Calculated properties

Crystal & Symmetry & System & Functional & Remark & Result \\
\hline
hexagonal La2O3 & P-3m1 & F on O's site next to Y on La's site, charge +1, on the O site with 6 La at 2.73 Å & r2SCAN & such values missed their lab check, which had only other elements & average change in lanthanum 3d binding energy from its perfect-crystal value for 2 atoms 3.1 Å from the defect center (initial-state approximation) 0.14 eV; average change in lanthanum 3d binding energy from its perfect-crystal value for 2 atoms 3.2 Å from the defect center (initial-state approximation) 0.17 eV; average change in lanthanum 3d binding energy from its perfect-crystal value for 2 atoms 4.1 Å from the defect center (initial-state approximation) 0.17 eV; initial-state La 3d core-level shift ΔE$_{B}$ with respect to the perfect crystal for the atom at 4.3 Å from the defect centre 0.13 eV; initial-state La 3d core-level shift ΔE$_{B}$ with respect to the perfect crystal for the atom at 5.1 Å from the defect centre 0.15 eV \\
rhombohedral LaAlO$_{3}$ & - & vacant oxygen site next to aluminum-site silicon (Va$_{\mathrm{O}}$–Si$_{\mathrm{Al}}$), in the q = +1 charge state & r2SCAN & such values missed their lab check, which had only other elements & initial-state La 3d core-level shift ΔE$_{B}$ with respect to the perfect crystal for the atom at 2.7 Å from the defect centre 0.01 eV; average change in lanthanum 3d binding energy from its perfect-crystal value for 2 atoms 2.8 Å from the defect center (initial-state approximation) -0.07 eV; initial-state La 3d core-level shift ΔE$_{B}$ with respect to the perfect crystal for the atom at 2.9 Å from the defect centre -0.08 eV; initial-state Al 2p core-level shift ΔE$_{B}$ with respect to the perfect crystal for the atom at 2.9 Å from the defect centre 0.19 eV; initial-state La 3d core-level shift ΔE$_{B}$ with respect to the perfect crystal for the atom at 3.9 Å from the defect centre 0.06 eV; initial-state Al 2p core-level shift ΔE$_{B}$ with respect to the perfect crystal for the atom at 4.7 Å from the defect centre 0.26 eV \\